DFT results

r2SCAN+rVV10 run on TaNiSe3 (space group No. 11) finished: occupation n_3d per Ni atom = 8.8, E_F-referenced center of mass of the occupied Ni 3d partial DOS = -1.92 eV, occupation n_5d per Ta atom = 3.9, occupation n_4p per Se atom = 4.4, E_F-referenced center of mass of the occupied Se 4p partial DOS = -3.43 eV
r2SCAN+rVV10 run on Cs2IrI2Br4 (space group I4/mmm) finished: occupation n_5p per Cs atom = 6.0, E_F-referenced center of mass of the occupied Cs 5p partial DOS = -7.15 eV, occupation n_5d per Ir atom = 7.5, E_F-referenced center of mass of the occupied Ir 5d partial DOS = -2.59 eV, occupation n_5p per I atom = 5.2, E_F-referenced center of mass of the occupied I 5p partial DOS = -1.61 eV
DFT-r2SCAN run on TiCoPtIn (space group No. 216) finished: occupation n_3d per Ti atom = 2.9, E_F-referenced center of mass of the occupied Ti 3d partial DOS = -2.33 eV, occupation n_3d per Co atom = 7.8, E_F-referenced center of mass of the occupied Co 3d partial DOS = -2.44 eV, occupation n_5d per Pt atom = 8.9, E_F-referenced center of mass of the occupied Pt 5d partial DOS = -4.23 eV
DFT-r2SCAN run on Mg3Ga5 (space group No. 63) finished: occupation n_4s per Ga atom = 1.2, E_F-referenced center of mass of the occupied Ga 4s partial DOS = -6.80 eV, occupation n_4p per Ga atom = 2.6, E_F-referenced center of mass of the occupied Ga 4p partial DOS = -3.52 eV
DFT-r2SCAN run on ScZrSeS (space group No. 160) finished: occupation n_3d per Sc atom = 2.0, E_F-referenced center of mass of the occupied Sc 3d partial DOS = -3.53 eV, occupation n_4d per Zr atom = 3.2, E_F-referenced center of mass of the occupied Zr 4d partial DOS = -3.46 eV, occupation n_4p per Se atom = 4.6, E_F-referenced center of mass of the occupied Se 4p partial DOS = -5.16 eV
DFT-r2SCAN run on Pd6SnTe (space group No. 123) finished: occupation n_5s per Te atom = 1.8, E_F-referenced center of mass of the occupied Te 5s partial DOS = -12.33 eV, occupation n_5p per Te atom = 3.9, E_F-referenced center of mass of the occupied Te 5p partial DOS = -5.15 eV
DFT-r2SCAN run on FrHgF5 (space group No. 74) finished: occupation n_5d per Hg atom = 9.1, E_F-referenced center of mass of the occupied Hg 5d partial DOS = -6.88 eV, occupation n_2p per F atom = 5.6, E_F-referenced center of mass of the occupied F 2p partial DOS = -2.96 eV
DFT-r2SCAN run on Ba8PtAu3 (space group C222) finished: occupation n_5p per Ba atom = 6.0, E_F-referenced center of mass of the occupied Ba 5p partial DOS = -14.57 eV, occupation n_5d per Pt atom = 9.5, E_F-referenced center of mass of the occupied Pt 5d partial DOS = -3.17 eV, occupation n_5d per Au atom = 9.8, E_F-referenced center of mass of the occupied Au 5d partial DOS = -4.92 eV
DFT-r2SCAN run on BaCdAsF (space group No. 129) finished: occupation n_4p per As atom = 4.7, centre of gravity of the occupied As 4p states with respect to the top of the valence band = -1.92 eV, occupation n_2p per F atom = 5.7, centre of gravity of the occupied F 2p states with respect to the top of the valence band = -5.56 eV
DFT-r2SCAN run on Mg2Au4AlSn (space group No. 166) finished: occupation n_5p per Sn atom = 3.4, E_F-referenced center of mass of the occupied Sn 5p partial DOS = -3.76 eV
r2SCAN+rVV10 run on ordered In0.25Ga0.75Se (space group No. 186) finished: occupation n_4p per Se atom = 4.4, centre of gravity of the occupied Se 4p states with respect to the top of the valence band = -3.14 eV
r2SCAN+rVV10 run on C20H44N4NiO4P2S4 (space group No. 2) finished: occupation n_2p per C atom = 2.9, centre of gravity of the occupied C 2p states with respect to the top of the valence band = -5.75 eV, occupation n_3p per P atom = 1.3, centre of gravity of the occupied P 3p states with respect to the top of the valence band = -6.94 eV, occupation n_2p per O atom = 4.4, centre of gravity of the occupied O 2p states with respect to the top of the valence band = -5.45 eV
r2SCAN+rVV10 run on KHICl (space group No. 6) finished: occupation n_3p per Cl atom = 5.4, centre of gravity of the occupied Cl 3p states with respect to the top of the valence band = -3.02 eV
r2SCAN+rVV10 run on SbSF (space group No. 62) finished: occupation n_2p per F atom = 5.6, centre of gravity of the occupied F 2p states with respect to the top of the valence band = -4.24 eV
r2SCAN+rVV10 run on Pb3S2Cl2 (space group No. 12) finished: occupation n_6s per Pb atom = 1.9, centre of gravity of the occupied Pb 6s states with respect to the top of the valence band = -6.91 eV, occupation n_6p per Pb atom = 1.4, occupation n_3p per S atom = 4.7, centre of gravity of the occupied S 3p states with respect to the top of the valence band = -1.91 eV, occupation n_3p per Cl atom = 5.5
r2SCAN+rVV10 run on C12H19Cl3O2 (space group No. 4) finished: occupation n_3p per Cl atom = 5.0, centre of gravity of the occupied Cl 3p states with respect to the top of the valence band = -2.18 eV
r2SCAN+rVV10 run on AgSnP2Se6 (space group C2) finished: occupation n_4p per Se atom = 4.4, E_F-referenced center of mass of the occupied Se 4p partial DOS = -3.33 eV
r2SCAN+rVV10 run on LaYAsS (space group No. 160) finished: occupation n_4p per As atom = 3.8, E_F-referenced center of mass of the occupied As 4p partial DOS = -2.86 eV, occupation n_3p per S atom = 4.6, E_F-referenced center of mass of the occupied S 3p partial DOS = -4.86 eV
DFT-r2SCAN run on CuAuSe2S2 (space group No. 11) finished: occupation n_3d per Cu atom = 9.7, centre of gravity of the occupied Cu 3d states with respect to the top of the valence band = -2.17 eV, occupation n_5d per Au atom = 9.2, centre of gravity of the occupied Au 5d states with respect to the top of the valence band = -4.82 eV, occupation n_4p per Se atom = 4.3, centre of gravity of the occupied Se 4p states with respect to the top of the valence band = -3.55 eV
DFT-r2SCAN run on yttrium diselenide (YSe2) (space group No. 129) finished: occupation n_4d per Y atom = 1.8, occupation n_4p per Se atom = 4.5, E_F-referenced center of mass of the occupied Se 4p partial DOS = -3.47 eV
DFT-r2SCAN run on Ti5Rh4Pt (space group No. 123) finished: occupation n_3d per Ti atom = 2.8, E_F-referenced center of mass of the occupied Ti 3d partial DOS = -2.46 eV, occupation n_4d per Rh atom = 8.3, E_F-referenced center of mass of the occupied Rh 4d partial DOS = -3.41 eV, occupation n_5d per Pt atom = 8.9, E_F-referenced center of mass of the occupied Pt 5d partial DOS = -4.17 eV
DFT-r2SCAN run on CaZnSi3O8 (space group No. 2) finished: occupation n_3d per Zn atom = 9.9, centre of gravity of the occupied Zn 3d states with respect to the top of the valence band = -3.70 eV, occupation n_3p per Si atom = 0.9, centre of gravity of the occupied Si 3p states with respect to the top of the valence band = -4.72 eV, occupation n_2p per O atom = 5.2, centre of gravity of the occupied O 2p states with respect to the top of the valence band = -2.85 eV
DFT-r2SCAN run on Cs2LiY(BH4)6 (space group No. 202) finished: occupation n_1s per H atom = 1.0, centre of gravity of the occupied H 1s states with respect to the top of the valence band = -2.42 eV
r2SCAN+U run on ZnV2O4 (space group No. 88) finished: occupation n_3d per Zn atom = 9.9, centre of gravity of the occupied Zn 3d states with respect to the top of the valence band = -5.96 eV, occupation n_3d per V atom = 3.1, centre of gravity of the occupied V 3d states with respect to the top of the valence band = -2.35 eV, occupation n_2p per O atom = 5.1, centre of gravity of the occupied O 2p states with respect to the top of the valence band = -4.54 eV